rutile GeO2 [P42/mnm], As on Ge's site next to Si on Ge's site by HSE06 -> pairing energy for (As_Ge–Si_Ge)⁺ from As_Ge⁺ + Si_Ge⁰ (positive if bound) 0.02 eV, pairing energy for (As_Ge–Si_Ge)⁻ from As_Ge⁻ + Si_Ge⁰ (positive if bound) 0.22 eV